SrRuO3 (I4/mcm) by DFT (PBEsol) (remark: doubtful: it includes the strain energy of another functional's geometry) => ΔE_f -2.0 eV/atom
BCd₂LaRu₂ (No. 123) by PET-MAD-S 1.6 (machine-learned potential) => ΔE_f -0.2 eV/atom
Sr2ZrSnO6 (I4/m) by TPSS (remark: doubtful: it includes the strain energy of another functional's geometry) => ΔE_f -2.9 eV/atom
GaIr₄Sr₂Ta₂ (No. 12) by WC (remark: doubtful: it includes the strain energy of another functional's geometry) => ΔE_f -0.4 eV/atom
ordered AlSe₀.₅S₀.₅ (No. 187) by PBEsol+D3 (remark: doubtful: it includes the strain energy of another functional's geometry) => ΔE_f -0.8 eV/atom
ordered CuIn₀.₅Al₀.₅O₂ (No. 149) by PBE+D3 (remark: doubtful: it includes the strain energy of another functional's geometry) => ΔE_f -1.6 eV/atom
CdLi₂Pb (No. 225) by DFT (PBEsol) => ΔE_f -0.3 eV/atom
CMoPbSn (No. 156) by DFT (PBEsol) => ΔE_f 0.9 eV/atom